CaGa₄Pd₂Sr [Amm2] by r2SCAN -> CIE L* 77, redness (a*) 7, b* (CIELAB color) 1, C*_ab 7
Ca2ZnIn5 [I4/mmm] by r2SCAN -> CIE L* 93, redness (a*) -1, b* (CIELAB color) 1, C*_ab 1
BaAu3Ga [I4mm] by r2SCAN -> CIE L* 82, redness (a*) -6, b* (CIELAB color) 2, C*_ab 7
AgAl₃Si₂Y₃ [P6̄2m] by r2SCAN -> CIE L* 77, redness (a*) 4, b* (CIELAB color) -2, C*_ab 4
Fe3Co4Zn [P4/mmm] by r2SCAN -> CIE L* 80, redness (a*) 2, b* (CIELAB color) 2, C*_ab 3
As₄AuCa₂Cu₃ [P4̄m2] by r2SCAN -> CIE L* 70, redness (a*) 0.00, b* (CIELAB color) -2, C*_ab 2
MgPt₃Zn₂ [Cmmm] by r2SCAN -> CIE L* 81, redness (a*) 0.00, b* (CIELAB color) 5, C*_ab 5
BiCa [C2/m] by r2SCAN+rVV10 -> CIE L* 73, redness (a*) -1, b* (CIELAB color) -2, C*_ab 2
Cu₂Ga₄Mg₃ [C2/m] by r2SCAN -> CIE L* 86, redness (a*) -2, b* (CIELAB color) -3, C*_ab 3
Ba₃In₂Pd₄ [C2/m] by r2SCAN -> CIE L* 75, redness (a*) 0.00, b* (CIELAB color) 6, C*_ab 6
Ag₃B₅Pt₉ [P6̄2m] by r2SCAN -> CIE L* 79, redness (a*) -1, b* (CIELAB color) 5, C*_ab 5
CaPd₂SbSn [P4/nmm] by r2SCAN -> CIE L* 81, redness (a*) -3, b* (CIELAB color) 34, C*_ab 35
Mg₃PdPt₂Sc₃ [P6̄2m] by r2SCAN -> CIE L* 82, redness (a*) -1, b* (CIELAB color) 10, C*_ab 10
Al₅CuIr₄ [P4/mmm] by r2SCAN -> CIE L* 77, redness (a*) 1, b* (CIELAB color) 6, C*_ab 6
MgAg4Sn [Cmmm] by r2SCAN -> CIE L* 85, redness (a*) 1, b* (CIELAB color) 0.00, C*_ab 1
Al₄Au₂Sr₃ [C2/m] by r2SCAN -> CIE L* 79, redness (a*) 1, b* (CIELAB color) 6, C*_ab 6